| formula | space group | measured | method | modulus of elasticity in shear (isotropic) [GPa] | Young's modulus of a randomly oriented polycrystal [GPa] | ν (polycrystalline) | C11 [GPa] | C12 [GPa] | C13 [GPa] |
|---|---|---|---|---|---|---|---|---|---|
| NbSe3 | No. 11 | Young's modulus 250 GPa (298 K, along chain axis, vibrating reed) | AM05 | 12.3 | 29.6 | 0.200 | 4.5 | 2.8 | 9.1 |